Calculated properties

Q: What does LDA give for the Hf5PtZn4 (101) surface (#123) (9.7 Å thick film) (remark: doubtful: it includes the strain energy of another functional's geometry)?
A: The surface energy is 2.3 J/m2.

Task: estimate the WC result for Y2Pd4Sn (#166) (remark: doubtful: it includes the strain energy of another functional's geometry).
Answer: enthalpy of formation -0.8 eV atom⁻¹

Task: estimate the v2-sregTM result for a Ga(In) center (site 2 of 2) in AuAg15In4 (#123) (on 1 of 8 sublattice sites).
Answer: density of states within about 0.4 eV of the Fermi energy 0.307 states/eV per atom

Q: What does r²SCAN give for Co4Ru3Ni (P-4m2)?
A: The density of states within about 0.4 eV of the Fermi energy is 1.049 states/eV per atom, the spin polarization around the Fermi energy is -20.22 % and the max. atomic spin moment m_s is 1.970 Bohr magnetons.